{"compound": "Be-substituted rocksalt MgO (4 Be_Mg per 16-f.u. cell)", "system": "one quasi-random cell, (001) film at +2% biaxial strain, space group P1, pseudocubic axes a ≤ b", "method": "PBEsol", "remark": "the same calculation in r2SCAN+rVV10 missed its lab check; r2SCAN+rVV10 missed a lab check of how strain shifts anatase's soft mode", "soft-mode frequency along a [cm-1]": 303, "soft-mode frequency along b [cm-1]": 248, "soft-mode frequency along c [cm-1]": 489, "soft-mode share of the ionic permittivity along a": 0.11, "soft-mode share of the ionic permittivity along b": 0.12, "soft-mode share of the ionic permittivity along c": 0.07}
{"compound": "rutile TiO2 with 1 Ti replaced by Al and 1 O by Cl in a supercell of 8 formula units", "system": "lowest arrangement found, stress-free, space group Cm, the ideal rutile cell's axes a ≤ b", "method": "PBEsol", "remark": "the same calculation in r2SCAN+rVV10 missed its lab check; the cell is polar, so this may be a frozen ferroelectric's response; undoped rutile TiO2 comes out much too soft", "soft-mode frequency along a [cm-1]": 62, "soft-mode frequency along b [cm-1]": 62, "soft-mode frequency along c [cm-1]": 123, "soft-mode share of the ionic permittivity along a": 0.31, "soft-mode share of the ionic permittivity along b": 0.31, "soft-mode share of the ionic permittivity along c": 0.26}
{"compound": "Sc/Ta-substituted SrHfO3 in the perovskite structure (1 Hf-site Sc and 1 Hf-site Ta per 8 f.u.)", "system": "lowest arrangement found, stress-free, space group P-1, pseudocubic axes a ≤ b ≤ c", "method": "PBEsol", "remark": "the same calculation in r2SCAN+rVV10 missed its lab check", "soft-mode frequency along a [cm-1]": 129, "soft-mode frequency along b [cm-1]": 135, "soft-mode frequency along c [cm-1]": 135, "soft-mode share of the ionic permittivity along a": 0.21, "soft-mode share of the ionic permittivity along b": 0.14, "soft-mode share of the ionic permittivity along c": 0.10}
{"compound": "RP-structured Sr4Ti3O10", "system": "(001) film at +2% biaxial strain, space group Aea2, the ideal Ruddlesden-Popper cell's axes a ≤ b", "method": "r2SCAN+rVV10", "remark": "this method missed its lab check; the cell is polar, so this may be a frozen ferroelectric's response; r2SCAN+rVV10 missed a lab check of how strain shifts anatase's soft mode", "soft-mode frequency along a [cm-1]": 111, "soft-mode frequency along b [cm-1]": 111, "soft-mode frequency along c [cm-1]": 180, "soft-mode share of the ionic permittivity along a": 0.49, "soft-mode share of the ionic permittivity along b": 0.49, "soft-mode share of the ionic permittivity along c": 0.26}